r²SCAN gives the (001) facet of orthorhombic Lu<sub>2</sub>Mo<sub>4</sub>Ga<sub>3</sub>C<sub>3</sub> in Cmcm, #63 a γ<sub>surf</sub> of 2.03 J m-2.
GGA-PBEsol predicts that tetragonal TiWC<sub>2</sub> in P4/mmm, #123 has a shear modulus of elasticity of 229 GPa and a modulus of elasticity in tension of 561 GPa.
r2SCAN+rVV10 predicts that Rh(100) deposited on monoclinic Ga<sub>2</sub>O<sub>3</sub>(100) has a minimum interfacial distance of 2.33 angstrom and an interface dipole of 0.571 eV.
r²SCAN predicts that the (001) facet of orthorhombic Pt<sub>4</sub>InSn in Pmc2<sub>1</sub>, #26 has a γ<sub>surf</sub> of 1.18 J m-2.
r2SCAN+rVV10 predicts that Bi<sub>2</sub>S<sub>3</sub>(100) deposited on Si(110) has a separation work of 1.23 J m-2, a minimum interfacial distance of 2.16 angstrom and an interface dipole of -0.856 eV.
r2SCAN+rVV10 gives ZnSiN<sub>2</sub>(010) deposited on Zn<sub>2</sub>PN<sub>3</sub>(100) a separation work of 3.69 J m-2, a minimum interfacial distance of 1.84 angstrom and an interface dipole of 1.33 eV.
r2SCAN+rVV10 with HSE06 band edges gives a Ti(10-11) contact on ZnSe(110) (remark: this method failed a lab check: a barrier's change between two metals on one substrate) an electron Schottky barrier of 0.327 eV and a hole Schottky barrier of 2.01 eV.
HSE06 + spin-orbit coupling gives the In<sub>x</sub>Al<sub>1−x</sub>N (x = 0.25)–GaN heterointerface on a (10−10) GaN substrate a theoretical E<sub>g</sub>(GaN) of 3.22 eV.
r2SCAN+rVV10 with HSE06 band edges gives RbYS<sub>2</sub>(0001) covered by hexagonal CdS(10-10) a valence band offset E<sub>v</sub>(CdS) − E<sub>v</sub>(RbYS<sub>2</sub>) of -2.14 eV and a conduction band offset E<sub>c</sub>(CdS) − E<sub>c</sub>(RbYS<sub>2</sub>) of -3.17 eV.
r2SCAN+rVV10 predicts that CaSnF<sub>6</sub>(01-12) deposited on CaPdF<sub>6</sub>(01-12) has a separation work of 0.955 J m-2, a minimum interfacial distance of 2.24 angstrom and an interface dipole of 0.0910 eV.
r2SCAN+rVV10 predicts that Bi<sub>3</sub>Se<sub>4</sub>(0001) deposited on CdCl<sub>2</sub>(0001) has a minimum interfacial distance of 3.55 angstrom and an interface dipole of 0.0344 eV.
r2SCAN+rVV10 with HSE06 band edges predicts that SrIn<sub>2</sub>P<sub>2</sub>(0001) covered by Xe(110) has a valence band offset E<sub>v</sub>(Xe) − E<sub>v</sub>(SrIn<sub>2</sub>P<sub>2</sub>) of -3.93 eV and a conduction band offset E<sub>c</sub>(Xe) − E<sub>c</sub>(SrIn<sub>2</sub>P<sub>2</sub>) of 2.04 eV.
r2SCAN+rVV10 predicts that 1L-GeSe supported on WSi<sub>2</sub>(110) has a W<sub>ad</sub> (unrelaxed) of 1.54 J m-2, a monolayer–substrate separation of 2.67 angstrom, a work function Φ of the contact of 4.29 eV and a vacuum level shift on adding the 2D layer of -0.128 eV.
r2SCAN+rVV10 gives K(110) deposited on NdCd(100), fit 4 a separation work of 0.820 J m-2, a minimum interfacial distance of 3.36 angstrom and a contact potential difference (CPD) of -1.63 eV.
r2SCAN+rVV10 with HSE06 band edges predicts that OsSi(110) covered by Si(110) has a valence band offset E<sub>v</sub>(Si) − E<sub>v</sub>(OsSi) of -0.560 eV and a conduction band offset E<sub>c</sub>(Si) − E<sub>c</sub>(OsSi) of -0.239 eV.
r2SCAN+rVV10 predicts that SrSe(100) deposited on Si<sub>2</sub>CN<sub>4</sub>(100) has a separation work of 1.01 J m-2, a minimum interfacial distance of 2.35 angstrom and an interface dipole of -1.88 eV.
r2SCAN+rVV10 gives AlGaN<sub>2</sub>(100) [wurtzite (11-20)] deposited on Ta<sub>3</sub>N<sub>5</sub>(110) a separation work of 1.98 J m-2, a minimum interfacial distance of 1.86 angstrom and an interface dipole of 0.267 eV.
r2SCAN+rVV10 predicts that MgF<sub>2</sub>(100) deposited on LaTaO<sub>4</sub>(001) has a separation work of 1.33 J m-2, a minimum interfacial distance of 1.99 angstrom and an interface dipole of 2.53 eV.
r2SCAN+rVV10 with HSE06 band edges gives an In(101) contact on ZnTe(110) (remark: this method failed a lab check: a barrier's change between two metals on one substrate) an electron Schottky barrier of 1.21 eV and a hole Schottky barrier of 0.821 eV. As measured, In on ZnTe has a Schottky barrier for holes of 1 eV (film, 1e+18 carriers per cm³, p-type, N-doped, diode ideality factor near 2, capacitance-voltage).
r2SCAN+rVV10 with HSE06 band edges predicts that Mo0.5W0.5Se2 on PtTe2 (remark: this method failed a lab check: barrier for holes) has a valence band offset E<sub>v</sub>(PtTe<sub>2</sub>) − E<sub>v</sub>(Mo<sub>0.5</sub>W<sub>0.5</sub>Se<sub>2</sub>) of 0.890 eV.
r2SCAN+rVV10 with HSE06 band edges predicts that a Ru(10-11) contact on monoclinic ZrO<sub>2</sub>(110) (remark: this method failed a lab check: a barrier's change between two metals on one substrate) has an electron Schottky barrier of 1.90 eV and a hole Schottky barrier of 3.30 eV.
r2SCAN+rVV10 gives BaF<sub>2</sub>(111) deposited on KLaO<sub>2</sub>(10-14), fit 2 a separation work of 0.529 J m-2, a minimum interfacial distance of 2.57 angstrom and an interface dipole of 0.496 eV.
r2SCAN+rVV10 with HSE06 band edges predicts that a TaO<sub>2</sub>(100) contact on cubic ZnS(111)A, fit 2 (remark: this method failed a lab check: a barrier's change between two metals on one substrate) has an electron Schottky barrier of 0.940 eV and a hole Schottky barrier of 2.46 eV.
HSE06 + spin-orbit coupling predicts that the Si<sub>1−x</sub>Ge<sub>x</sub> (x = 0.90625)–Si<sub>1−x</sub>Ge<sub>x</sub> (x = 0.5) heterointerface on a (001) Si<sub>0.375</sub>Ge<sub>0.625</sub> substrate has a conduction band offset E<sub>c</sub>(Si<sub>0.5</sub>Ge<sub>0.5</sub>) − E<sub>c</sub>(Si<sub>0.09375</sub>Ge<sub>0.90625</sub>) of -0.280 eV, a valence band offset E<sub>v</sub>(Si<sub>0.09375</sub>Ge<sub>0.90625</sub>) − E<sub>v</sub>(Si<sub>0.5</sub>Ge<sub>0.5</sub>) of 0.379 eV, a theoretical E<sub>g</sub>(Si<sub>0.09375</sub>Ge<sub>0.90625</sub>) of 0.802 eV and a theoretical E<sub>g</sub>(Si<sub>0.5</sub>Ge<sub>0.5</sub>) of 0.900 eV.